CaAg<sub>2</sub>NiF<sub>6</sub> [Pmmn]
functional: r2SCAN+U
mass per unit volume: 4.88 g/cm3